DFT results

Ce-doped tetragonal HfO$_2$ (P42/nmc) with 6.25% of the cation sites substituted, clamped to the polar phase's (111) plane at +1% biaxial strain, in its own lowest orientation, one quasi-random Hf30Ce2O64 cell; r²SCAN+rVV10 (remark: the tetragonal cell is distorted, and is tetragonal only on average; the atoms moved further after the cell was relaxed, which leaves some stress); average Born effective charge of Ce 5.42 e; average Born effective charge of Hf 5.25 e; average Born effective charge of O -2.63 e
tetragonal (P42/nmc) ZrO2 with Ce on 12.5% of the cation sites, clamped to the polar phase's (111) plane at -2% biaxial strain, in its own lowest orientation, one quasi-random Zr28Ce4O64 cell; r²SCAN+rVV10; average Born effective charge of Ce 5.44 e; average Born effective charge of Zr 5.50 e; average Born effective charge of O -2.75 e
Pca2₁ Hf$_{0.5}$Zr$_{0.5}$O$_2$ with 6.25% Ce on the cation sites, (001) film at -3% biaxial strain, one quasi-random Hf15Zr15Ce2O64 cell; r²SCAN+rVV10; average Born effective charge of Ce 5.54 e; average Born effective charge of Hf 5.28 e; average Born effective charge of Zr 5.38 e; average Born effective charge of O -2.67 e
Pca2₁ ZrO$_2$ with 6.25% Ce on the cation sites, (001) film at +3% biaxial strain, one quasi-random Zr30Ce2O64 cell; r²SCAN+rVV10; average Born effective charge of Ce 5.51 e; average Born effective charge of Zr 5.40 e; average Born effective charge of O -2.70 e